First-principles data

1. tetragonal perovskite O$_{3}$PbTi, point defect Ta$_{\mathrm{Ti}}$, 25% Ta doping: DFT (PBE) unit-cell edge length a 3.964 angstrom, c-axis lattice parameter 4.316 angstrom, mean separation between the doped site and its nearest neighbour (NN) 1.884 angstrom, change in average atomic volume -3.473 %
2. ordered Mg$_{0.5}$Cd$_{0.5}$Se in P6$_{3}$mc, No. 186, point defect Br$_{\mathrm{Se}}$ (next to 1 Cd and 3 Mg), 6.25% Br doping: DFT (PBE) unit-cell edge length a 4.350 angstrom, c-axis lattice parameter 14.19 angstrom, ⟨d⟩ from the doped site to its 4 NNs 2.950 angstrom, change in average atomic volume 2.521 %
3. Br$_{2}$CdCl$_{2}$Zn in Cm, No. 8: r2SCAN+D3(BJ) unit-cell edge length a 12.39 angstrom, cell parameter along the b axis 3.774 angstrom, c-axis lattice parameter 6.560 angstrom, crystal density 4.528 g/cm3, average nearest-neighbor distance 2.552 angstrom, β angle of the conventional unit cell 102.3 deg
4. Ru4Ge3C in R3: DFT (PBE) unit-cell edge length a 7.070 angstrom, c-axis lattice parameter 7.709 angstrom
5. ordered Ga$_{0.5}$Al$_{0.5}$N in Cm, No. 8, point defect C$_{\mathrm{N}}$ (site 2 of 6), 1 out of 12: DFT (PBEsol) unit-cell edge length a 16.49 angstrom, cell parameter along the b axis 3.135 angstrom, c-axis lattice parameter 5.120 angstrom, ⟨d⟩ from the doped site to its 4 NNs 1.954 angstrom, change in average atomic volume 1.116 %
6. AuSb$_{2}$ in Pa-3, No. 205, point defect As$_{\mathrm{Sb}}$, 1 out of 16: DFT (PBEsol) unit-cell edge length a 6.644 angstrom, ⟨d⟩ from the doped site to its 4 NNs 2.677 angstrom, change in average atomic volume -1.237 %
7. Ga$_{2}$InN$_{3}$ in Cmc2$_{1}$, No. 36, point defect Mg$_{\mathrm{In}}$, 1 out of 4: DFT (PBEsol) unit-cell edge length a 3.246 angstrom, cell parameter along the b axis 17.15 angstrom, c-axis lattice parameter 5.349 angstrom, ⟨d⟩ from the doped site to its 4 NNs 2.084 angstrom, change in average atomic volume -1.611 %
8. Pb$_{2}$Se$_{3}$Sn in P-1, No. 2, point defect Bi$_{\mathrm{Sn}}$, 1 out of 4: DFT-LDA unit-cell edge length a 4.225 angstrom, cell parameter along the b axis 7.433 angstrom, c-axis lattice parameter 11.15 angstrom, ⟨d⟩ from the doped site to its 6 NNs 2.954 angstrom, change in average atomic volume 1.148 %